## Cu<sub>9</sub>Ni<sub>3</sub>Y (P-1), Mn replacing Cu (next to 10 Cu, 3 Ni and 1 Y), on 1 of 18 sublattice sites
r2SCAN+rVV10 results
electronic DOS in a window of about ±0.4 eV centered on the Fermi energy: 0.495 states/eV per atom
spin polarization near the Fermi level: -8.00 %
net spin magnetisation per cell: 4.454 μ_B
maximum local spin moment: 3.896 μ_B

## stannite Cu<sub>2</sub>FeS<sub>4</sub>Sn, Zn replacing Cu, on 1 of 8 sublattice sites
r²SCAN results
remark: not the ground state
lattice parameter a: 5.463 Å
unit-cell edge length c: 10.67 Å
average nearest-neighbor distance at the 4-coordinate dopant site: 2.342 Å
relative variation of the volume per atom: 1.045 %

## Bi2In2Te3S3 (Pm)
SCAN+rVV10 results
mean atomic volume: 28.7 Å³/atom

## In5S7 (C2/m), (110) surface, 7.2 Å film
MS-B86bl results
remark: doubtful: it includes the strain energy of another functional's geometry
specific surface energy: 0.25 J m⁻²

## Co<sub>4</sub>Ir<sub>3</sub> (P-1)
HSE results
theoretical energy band gap: 0.00 eV

## CdF<sub>6</sub>Rh (R-3), neutral F vacancy, cell size N<sub>atoms</sub> = 32
r²SCAN results
net spin magnetisation per cell: 3 μ_B
maximum local spin moment: 0.579 μ_B

## CSiTaV (P-3m1)
HSE results
electronic DOS in a window of about ±0.4 eV centered on the Fermi energy: 0.293 states/eV per atom

## O<sub>4</sub>TaW (Cm)
v2-sregTM results
electronic DOS in a window of about ±0.2 eV centered on the Fermi energy: 0.345 states/eV per atom

## Ga6P2As3Sb (Cm), (010) surface, 6.0 Å film
HSE results
ionisation energy: 5.64 eV

## MnO<sub>4</sub>Ti (P2<sub>1</sub>/c), N replacing O (next to 1 Mn and 2 Ti), on 1 of 24 sublattice sites
AM05 results
remark: doubtful: it includes the strain energy of another functional's geometry
energy of substitution: 3.94 eV

## Pd<sub>2</sub>SiY (P6<sub>3</sub>/mmc), neutral Si vacancy, cell size N<sub>atoms</sub> = 32
r2SCAN+SOC results
electronic DOS in a window of about ±0.4 eV centered on the Fermi energy: 0.506 states/eV per atom

## AlFe<sub>2</sub>Zr (Immm)
MACE-MPA-0 (machine-learned potential) results
bulk modulus B<sub>0</sub>: 133 GPa

## Lu3Pd4 (R-3), neutral Pd vacancy (site 3 of 3), 28-atom cell, Lu-rich
r²SCAN results
formation energy: 0.15 eV

## Al<sub>4</sub>Co<sub>2</sub>TaTi (P4mm), Hf replacing Ta, on 1 of 4 sublattice sites
r²SCAN results
electronic DOS in a window of about ±0.4 eV centered on the Fermi energy: 0.634 states/eV per atom

## Al<sub>5</sub>Co<sub>4</sub>Rh (P4/mmm)
PET-OMat-S (machine-learned potential) results
min. optical phonon freq. at Γ (imag. as negative): 94.47 1/cm

## Mg<sub>5</sub>Pd (P4/mmm), neutral Mg antisite on the Pd site, Pd-rich case, periodic cell with 24 atoms
r²SCAN results
formation energy: 2.14 eV

## C<sub>2</sub>CrTi (P6<sub>3</sub>/mmc), Si replacing C, on 1 of 16 sublattice sites
r2SCAN+rVV10 results
electronic DOS in a window of about ±0.4 eV centered on the Fermi energy: 0.327 states/eV per atom

## Pb<sub>4</sub>S<sub>3</sub>Se (Fmm2), neutral Se vacancy, 32-atom cell, chemical potentials of the pure elements
GGA-PBEsol results
formation energy: 1.99 eV

## AlIn<sub>2</sub>N<sub>8</sub>Sc<sub>5</sub> (C222), neutral Sc vacancy (site 4 of 4), 48-atom cell, chemical potentials of the pure elements
PET-OMat-S (machine-learned potential) results
formation energy: 8.50 eV

## In<sub>3</sub>S<sub>2</sub>Se<sub>2</sub> (R3m), neutral native In interstitial, cell size N<sub>atoms</sub> = 28
vdW-DF2 results
electronic DOS in a window of about ±0.4 eV centered on the Fermi energy: 0.191 states/eV per atom

## CaCu<sub>4</sub>Zn<sub>4</sub>, (101)-oriented slab, film thickness ~11 Å, plane indexed on the ordered lattice, Mn replacing the outermost Cu atoms
GGA-PBEsol results
electronic DOS in a window of about ±0.2 eV centered on the Fermi energy: 0.521 states/eV per atom
spin polarization near the Fermi level: -16.07 %
maximum local spin moment: 3.933 μ_B

## AgCuIrMg<sub>3</sub>Y<sub>3</sub> (P3), neutral C interstitial, 27-atom cell, chemical potentials of the pure elements
HSE results
remark: doubtful: it includes the strain energy of another functional's geometry
formation energy: 0.67 eV

## Co<sub>2</sub>Ge<sub>3</sub>Hf<sub>3</sub>Pt (Amm2)
GGA-PBEsol results
remark: doubtful: the cell and its end members may not have kept one structure
energy relative to the composition-weighted average of HfPtGe and HfCoGe in their P-62m forms: -6.693 meV atom⁻¹

## Al<sub>3</sub>Hf<sub>3</sub>Pd<sub>2</sub>Rh, (10-10)-oriented slab, film thickness ~12 Å, plane indexed on the ordered lattice, Pt replacing the outermost Pd atoms
HISS results
E<sub>vac</sub> − E<sub>F</sub>: 4.17 eV